Simulation summary

ordered In0.25Al0.75As [P-43m, no. 215], aluminum-site ruthenium, alloy with an ordered atomic arrangement / DD-RSH-CAM / shortest Ru–As bond length, q = -2: 2.48 Å / displacement of Ru from the lattice site in charge state -2: 0.01 Å
Al4Sb3As [P-43m], Ru on Al's site, an ordered alloy / hybrid DFT (HSE06) / shortest Ru–As bond length, q = -1: 2.47 Å / displacement of Ru from the lattice site in charge state -1: 0.10 Å